Calculated properties

Crystal; Case; Functional; Remark; Result
surface-fluorinated monoclinic HfO2(-111) (F areal density 18.3 nm⁻²); recoil ejection of HfF from the surface, kick away from the surface along its normal, on HfF as a whole, 4 Hf-O and 4 Hf-F anchoring bonds, Hf 2.02 Å below the topmost atom, 1.31 nm² cell, 0 K; HSE06 on r2SCAN geometries; not checked against measurements; energy to remove a neutral HfF fragment to infinity without any relaxation 20.72 eV
(100) surface of molybdenum, initially bare, with 2.5 fluorine atoms added per square nanometer; recoil ejection of F from the surface, outward normal impulse on an outermost fluorine atom bound to the surface via 2 molybdenum neighbors, 0.79 nm² simulation cell at 0 K; r2SCAN; this method missed its lab check on differences between elements' cohesive energies; unrelaxed binding energy of F (cost of removal as a neutral atom, all atoms fixed) 5.59 eV
initially bare Si(100), with buckled dimers (p(2×2)), then modified (added HCl: 5.1 per nm²); recoil ejection of H from the surface, kick along the outward normal to the H atom, which has 1 H-Si bond to the surface and lies 0.81 Å below the highest atom, 1.18 nm² cell at 0 K; RPBE on r2SCAN geometries; the same calculation in r2SCAN missed its lab check on differences between elements' cohesive energies; unrelaxed binding energy of H (cost of removal as a neutral atom, all atoms fixed) 3.43 eV
(111) surface of aluminum, initially bare, with 10.9 fluorine atoms added per square nanometer; recoil ejection of AlF from the surface, surface-normal impulse toward the vacuum on all of AlF, linked to the slab by 4 Al–F bonds, its Al located 1.55 Å below the uppermost atom, 0.83 nm² cell at 0 K; RPBE on r2SCAN geometries; the same calculation in r2SCAN missed its lab check on differences between elements' cohesive energies; energy to remove a neutral AlF fragment to infinity without any relaxation 6.19 eV